Simulation summary

Q: What does r2SCAN give for CCdFO3Rb in P-6m2 (remark: doubtful)?
A: The hole mass (harmonic mean over directions) is 5.448 m_e.

Task: estimate the LDA result for CsHgLiTe2 in I-4m2.
Answer: bulk modulus 25 GPa